gas-phase reaction Al(NiPr2)3 → Al(NiPr2)2 + NiPr2 by ωB97M-V//PBE0-D3(BJ) (remark: not checked against measurements) => bond dissociation enthalpy at 298 K 381.2 kJ/mol, Gibbs energy of reaction at 298 K and 1 bar 310 kJ/mol, Gibbs energy of reaction at 500 K and 1 bar 263 kJ/mol, Gibbs energy of reaction at 700 K and 1 bar 217 kJ/mol
polar orthorhombic (Pca21) Hf0.5Zr0.5O2 with Sr on 3.12% of the cation sites and compensating vacancies on 1.56% of the O sites, (001) film at -3% biaxial strain, one quasi-random Zr16Hf15SrO63 cell, single domain, axis 1 the long one and 3 along the polarization as counted from fluorite by DFT (LDA) (remark: not checked against measurements) => piezoelectric constant e31 -0.29 C/m², piezoelectric constant e32 -1.98 C/m², piezoelectric constant e15 0.09 C/m², piezoelectric constant e24 0.86 C/m²
amorphous mixed oxide of indium, gallium and zinc in the atomic proportions 1:3:6, In atom (neighbours O at 2.13, 2.13, 2.15, 2.16, 2.23 and 2.27 Å; nearest metal Zn at 3.07 Å; 3.29 Å from the defect) at an O vacancy holding one H (charge 0; as H on metal; the missing O was bonded to 1 Ga and 3 Zn; nearest metals Ga at 1.8 Å, Zn at 2.0 Å, Zn at 2.0 Å, Zn at 2.6 Å and In at 3.3 Å) by DFT-r2SCAN (remark: a learned potential made the glass; this form is never the stable one in HSE06) => net s spin on the atom (in its PAW sphere) 0.002 electrons, net p spin on the atom (in its PAW sphere) 0.001 electrons, net d spin on the atom (in its PAW sphere) 0.001 electrons
acetic acid adsorbed on bare Ge(100), with buckled dimers (p(2×2)), undissociated, 0.78 molecules/nm² by HSE06-D3//r²SCAN+rVV10 (remark: the same calculation in r2SCAN+rVV10 missed its lab check) => adsorption energy (negative if bound) -0.94 eV
thermal ALD growth of Rh on the Rh(111) surface by alternating pulses of (η5-C5H5)Rh(C2H4)2 and N2H4, doses: 10 Pa for 2 s then 100 Pa for 10 s, with 5 s purges by a mean-field microkinetic model on RPBE//rev-vdW-DF2 (worse than guessing on published processes) (remark: this model missed its lab check; the model has no sink for the precursor's carbon, so any that stays limits growth; no growth of Rh; that may be false, as this functional puts deposition too far uphill) => net Rh growth per cycle (100 °C) 0.00 atoms/nm², net Rh growth per cycle (200 °C) 0.00 atoms/nm², net Rh growth per cycle (300 °C) 0.00 atoms/nm², net Rh growth per cycle (400 °C) 0.00 atoms/nm²
V_O with added H near the a-Al2O3/a-SiO2 interface, z = 0.6 Å into amorphous Al2O3, with z = 0 at interface 1 by DFT-HSE06 (remark: one site in one model; a lower structure may be missing; the passivant doesn't stay bonded at the defect; includes a wider rearrangement of the stack; an unsure charge correction; its depth differs with its charge; not checked against measurements) => binding energy (positive if bound) relative to a free H atom (Fermi level at the VBM of amorphous Al2O3) 4.97 eV
dissociation step *CH2C → *CH2 + *C on the (111) facet of Al3Sc terminated by both Al and Sc by optB88-vdW//rev-vdW-DF2 (remark: not checked against measurements; an adsorbed atom has sunk below the surface) => reaction energy (each species adsorbed separately) -0.63 eV
Al2Pt3Sr (P6/mmm), (0001)-oriented single crystal, current in the (0001) plane at 90° to [11-20], completely diffuse boundary scattering at the surfaces by PBEsol + a Boltzmann size-effect model (remark: not checked against measurements; its bulk resistivity comes from a calculation that missed its lab check; the lattice has imaginary phonons at 295 K in one or more functionals) => square-wire resistivity at 295 K (5 nm wide) 109 μΩ cm, square-wire resistivity at 295 K (10 nm wide) 66.5 μΩ cm, square-wire resistivity at 295 K (20 nm wide) 45.4 μΩ cm